First-principles data

With HSE, we obtain for InNi₆Sb (space group P6̄m2, No. 187) (remark: doubtful: it includes the strain energy of another functional's geometry) an enthalpy of formation of -0.1 eV per atom.

With N12, we obtain for aluminum hydride (space group Immm, No. 71) (remark: doubtful: it includes the strain energy of another functional's geometry) an enthalpy of formation of 0.2 eV per atom. Experimentally, AlH3 (R-3c) has a formation enthalpy of -12 kJ/mol (298 K, calorimetry).

With rVV10, we obtain for Zn₂BaGe₂ (space group Fmmm, No. 69) (remark: doubtful: it includes the strain energy of another functional's geometry) an enthalpy of formation of -0.4 eV per atom.

With r2SCAN+SOC, we obtain for Zr₃C₂ (space group P3̄m1, No. 164) an enthalpy of formation of -0.9 eV per atom.

Calculations on Ga4NP2As (space group R3m) with LDA yield an enthalpy of formation of -0.3 eV per atom.

Calculations on ZnCdMg₂Se₄ (space group Cm, No. 8) with vdW-DF-C09 yield an enthalpy of formation of -0.9 eV per atom.

Calculations on Nb2Cu3 (space group Immm) with GGA-PBEsol yield an enthalpy of formation of 0.1 eV per atom.

Calculations on MoNiSi (space group Imma) with r²SCAN yield an enthalpy of formation of -0.5 eV per atom.

With GGA-PBEsol, we obtain for SnMnNa₂Te₄ (space group P4̄, No. 81) an enthalpy of formation of -0.4 eV per atom.

With LDA, we obtain for PbZnSeTe (space group R3m) (remark: doubtful: it includes the strain energy of another functional's geometry) an enthalpy of formation of -0.3 eV per atom.

Calculations on Mn₂EuSb₂ (space group P3m1, No. 156) with vdW-DF2 yield an enthalpy of formation of -0.3 eV per atom.

With r2SCAN+D3(BJ)+SOC, we obtain for Sc₂CsRbSe₄ (space group P6̄m2, No. 187) an enthalpy of formation of -1.9 eV per atom.